Calculated properties

the (001) Ti₄NiIr₃ surface [I4/mmm] (top layer half a layer of Ir, then 2 Ti, NiIr, 2 Ti, 2 Ir and 2 Ti) was studied in r2SCAN meta-GGA, where its tensile surface stress averaged over directions equals -1.0 N/m.

Within HSE06 hybrid DFT, NiPt₃Se₈ [R3̄m] is found to have a computed layer band gap of 1.18 eV.